Simulation summary

| Crystal | Space group | Case | Theory | Result |
|---|---|---|---|---|
| orthorhombic CdGaSbS | #31 | - | r2SCAN+rVV10 | incompressibility 57 GPa |
| BaMg2P2 | P-3m1 | - | phonons at Γ and the response to a field (r2SCAN+rVV10) | static dielectric constant ε$_s$ (AMSET input) 14.0; effective polar phonon energy 34 meV |
| rhombohedral Sc$_4$Zr$_3$O$_{12}$ | #146 | temperature: 300 | Boltzmann equation in r2SCAN | average κ$_L$ (r2SCAN, 300 K) 3.72 W m⁻¹ K⁻¹; smallest principal value of the lattice thermal conductivity tensor at 300 K from the Boltzmann transport equation with r²SCAN 3.46 W m⁻¹ K⁻¹; anisotropy factor κ$_{lat}$(max)/κ$_{lat}$(min) at T = 300 K from the BTE with the r2SCAN meta-GGA 1.22; r2SCAN BTE mode-averaged phonon linewidth normalized by frequency at 300 K 3.20 %; fractional contribution of intermode tunnelling to κ$_{ph}$ at T = 300 K from the phonon Boltzmann equation in r2SCAN 21.23 % |
| orthorhombic MgSiN$_2$ | #33 | (2 1 0) surface | r²SCAN | surface energy per unit area 2.25 J/m2 |
| tetragonal W$_2$AlB$_2$ | #127 | - | r2SCAN, harmonic | softest optical mode frequency at the Γ point (r2SCAN, negative for an unstable mode) 157 cm-1; highest Γ-point phonon frequency without LO-TO splitting (r2SCAN) 704 cm-1; ω$_{min}$ at cell-doubling q-points (r2SCAN, negative if imaginary) 96 cm-1; frequency of the leading phonon instability in r²SCAN (negative, 0 if no mode is unstable) 0 cm-1; upper limit of the r2SCAN phonon spectrum 704 cm-1; mode-averaged phonon frequency ω$_{avg}$ from the r2SCAN meta-GGA 360 cm-1 |
| Ba2SrIr | Immm | - | r2SCAN+rVV10 | G-modulus 9 GPa; E-modulus 23 GPa |
| Li3Pd4Sb | Im-3m | start: HSE06 | G0W0@HSE06 with spin-orbit coupling | energy margin of the class assignment at the G0W0 level 0.07 eV |
| MgZn2BeO4 | I-42m | - | r²SCAN | E$_{form}$ -2.23 eV per atom |